With vdW-DF2, we obtain for Zn3Pb3Te5Se in Cm, no. 8 an average volume per atom of 38.9 Å3/atom.
With DFT (PBEsol), we obtain for CoHfSrAs2 in I-4m2, no. 119 an average volume per atom of 20.6 Å3/atom.
Calculations on MgAgF4 in I4/mcm with HSE06 hybrid DFT yield an electronic DOS in a window of about ±0.4 eV centered on the Fermi energy of 0.386 states/eV per atom.
Calculations on Rb2Cs2HFBr2 in P2/m, no. 10 with DFT (PBEsol) yield a compression modulus of 13 GPa.
With r2SCAN meta-GGA, we obtain for ordered NaGaSe0.5Te1.5 in C2, no. 5 an average volume per atom of 31.8 Å3/atom.
With DFT (PBEsol), we obtain for AuCuK2O4 in Amm2, no. 38 (constrained to the Rb2CuAuO4 lattice) a lowest optical phonon frequency at Γ (imaginary shown as negative) of 57.38 1/cm.
With WC, we obtain for AgCoTi4 in P4/mmm, no. 123 an electronic DOS in a window of about ±0.2 eV centered on the Fermi energy of 0.654 states/eV per atom, a spin polarisation in the vicinity of the Fermi level of 0.27 % and a maximum spin magnetic moment on a single atom of 0.564 Bohr magnetons.
With GAM, we obtain for ordered Mg0.2Hg0.8Se0.4Te0.6 in R3m, no. 160 a lowest optical phonon frequency at Γ (imaginary shown as negative) of 15.88 1/cm.
With r²SCAN+rVV10, we obtain for Nb2Mn in I4/mcm an electronic DOS in a window of about ±0.4 eV centered on the Fermi energy of 1.032 states/eV per atom, a spin polarisation in the vicinity of the Fermi level of -8.18 % and a maximum spin magnetic moment on a single atom of 2.205 Bohr magnetons.
Calculations on Zn5MgS6 in Pmm2, no. 25 with DFT (PBEsol) yield a theoretical bandgap energy of 2.21 eV.
With HSE06 hybrid DFT, we obtain for RuAsTe in P21/c, no. 14 (sheared by +3.6% between the [100] and [010] axes) a theoretical bandgap energy of 1.66 eV.
Calculations on CSe in Pnma, no. 62 with HSE06+D3 yield a lowest optical phonon frequency at Γ (imaginary shown as negative) of -29.85 1/cm.
With WC, we obtain for Pd5AgV2 in I4/mmm, no. 139 (remark: not the ground state) a magnetic moment per atom of 0.43 μ_B/atom.
Calculations on Cd2MgO3 in P-3m1, no. 164 (biaxially strained by +1.5% in the (0001) plane) with r2SCAN meta-GGA yield an E_strained − E_unstrained of 3.921 meV per atom and a mean biaxial stress (tension positive) of 3.656 GPa.
Calculations on CuBS2 in I-42d, no. 122 with r2SCAN meta-GGA yield an average volume per atom of 14.1 Å3/atom.
Calculations on ordered Ba0.5Sr1.5MgP2 in Cm, no. 8 with LMBJ yield a theoretical bandgap energy of 1.78 eV.
With PET-OMat-S (machine-learned potential), we obtain for monoclinic wolframite-type copper(II) tungstate (biaxially strained by +2% in the (010) plane) (remark: not the ground state) an E_strained − E_unstrained of 5.000 meV per atom and a mean biaxial stress (tension positive) of 3.423 GPa.
With MACE-MPA-0+D3(BJ) (machine-learned potential), we obtain for Li2TeI6 in P-31m, no. 162 (remark: without LO-TO splitting) a maximum zone-center phonon frequency (no LO-TO splitting) of 226 1/cm.
Calculations on V2HfC2 in Immm, no. 71 with r²SCAN+SOC yield an average volume per atom of 12.0 Å3/atom.
Calculations on YInSTe in R3m with DFT (PBEsol) (remark: without LO-TO splitting) yield a maximum zone-center phonon frequency (no LO-TO splitting) of 229 1/cm.
With SevenNet-0 (machine-learned potential), we obtain for GaZn2Pt2 in P-3m1, no. 164 a G_VRH of 21.31 GPa, a polycrystalline Young's modulus (Hill) of 60.38 GPa, a C11 of 150.5 GPa, a C12 of 103.9 GPa, a C13 of 98.09 GPa and a C33 of 188.2 GPa.
Calculations on Ni5Mg in Cmmm, no. 65 with EAM (force field) yield an average volume per atom of 13.2 Å3/atom.
With DFT (PBEsol), we obtain for Ir2Nb in Cmcm, no. 63 a compression modulus of 302 GPa.
Calculations on SbGaO2S in P4mm, no. 99 with MACE-MPA-0 (machine-learned potential) yield a formation enthalpy of -1.28 eV per atom.